Computed values

Task: estimate the r2SCAN ΔSCF on HSE06 geometries result for an O atom (bonded to 3 Zr at 2.00 to 2.24 Å; 3.5 Å from the defect's centre; 4.4 Å into the amorphous ZrO2 from the interface) at interstitial H (charge -1; 3.1 Å into the amorphous ZrO2 from the interface) in a stack of amorphous ZrO2 on amorphous SiO2 (remark: atoms' shifts narrowly missed their lab check; one small model of the interface).
Answer: O 1s binding energy shift relative to the average inside the defect-free amorphous ZrO2 -0.57 eV

Q: What does DD-r2SCAN give for a Be–As defect pair (Be_Si–As_Si) in 4H-silicon carbide (in its lowest form at each charge) (remark: not checked against measurements)?
A: The relaxation volume for q = -1, EF at the VBM is 1.0 Å³, the relaxation volume ΔV_rel of the -1 charge state, Fermi energy at the conduction band edge is 0.5 Å³, the formation energy shift per percent of tensile biaxial (001) strain, q = -1, at EF = EV is 6 meV/% and the dE^f/dε under [100] uniaxial tension, charge state -1, EF = EV is 2 meV/%.

Task: estimate the DFT (PBEsol) result for Hf0.5Zr0.5O2:Sr (Pca2₁, 3.12% cation-site substitution, 1.56% of O sites vacant for charge balance) ((001) film at -3% biaxial strain, one quasi-random Zr16Hf15SrO63 cell, uniform polarization reversal with oxygen crossing the cation planes, through Pbcm) (remark: the same calculation in r2SCAN+rVV10 missed its lab check; real films switch at far lower fields).
Answer: intrinsic switching field from the maximum slope of the energy path, forward 17.4 MV/cm and ideal coercive field from the steepest point of the switching energy profile, backward 20.0 MV/cm

Task: estimate the CCSD(T)//ωB97X-D3(BJ) result for the gas-phase dissociative ionization e⁻ + LaCl2(OiPr) → LaCl(OiPr)⁺ + Cl + 2 e⁻ (remark: not checked against measurements).
Answer: thermochemical threshold at 0 K 10.48 eV

Q: What does transition-state theory on RPBE//r2SCAN+rVV10 give for the reaction CH3* → CH2* + H* (decomposition of an adsorbed fragment; the group's H moves to a surface N atom that is three or more bonds from its site, and its C atom bonds to a surface In atom that is two bonds from its site) at two bonded surface atoms (In-CH3 and N-H) on otherwise clean (11-20)-oriented InN surface (1.40 nm² cell) (remark: r2SCAN+rVV10 missed its lab check on barriers)?
A: The log₁₀ of the first-order rate constant for barrier crossing at 400 °C, in s⁻¹ is 3.4, the log₁₀ of the first-order rate constant for barrier crossing at 550 °C, in s⁻¹ is 5.1 and the log₁₀ of the first-order rate constant for barrier crossing at 700 °C, in s⁻¹ is 6.3.

Q: What does r2SCAN-D4/SMD//B3LYP-D4 give for the aqueous cleavage of the Si-Si bond of Si(OH)3-SiH2CH3 (a cluster model of carbon-doped silicon) by HF (3 further explicit waters, etchant at 1 mol/L, an alternative to the lowest path found, associative path) (remark: this method missed its lab check)?
A: The maximum Gibbs energy rise from the reactants or any minimum to a later transition state at 25 °C is 112.4 kJ/mol.

Q: What does harmonic transition-state theory on optB88-vdW//rev-vdW-DF2 give for MoOCl4* dissociation into MoCl4* and O* on the Si-terminated (112) surface of tetragonal MoSi2 with 6.5 preadsorbed Cl atoms per nm² (1.24 nm² cell) (remark: the same calculation in rev-vdW-DF2 missed its lab check on clean surfaces' barriers; the surface itself rearranges; the layer rearranges into a higher form than its reference, and a lower one may exist; may include a further rebuilding of the surface; the barrier may be far too high, as the top wasn't joined to the reactant; any barrier to entering the layer is left out; no saddle, as the path falls straight to the products; may be too fast, as any rise to the separated fragments isn't counted)?
A: The log10 of the reactive sticking probability at 300 °C, assuming no blocking by the layer is -0.5.

Q: What does DFT (r2SCAN) give for interstitial Mo at the 90° Shockley partial in Si [Fd-3m] (Burgers vector 1/6⟨112⟩, line along ⟨110⟩, glide plane (111), core structure: glide set, with the single-period reconstruction, one defect per 15.4 Å of line) (remark: this method missed its lab check; the clean core has a lower form, which was corrected for)?
A: The dislocation binding energy for a Fermi level 0.08 eV above the valence band maximum, positive if attractive is 0.58 eV and the dislocation binding energy for a Fermi level 0.59 eV above the valence band maximum, positive if attractive is 0.58 eV.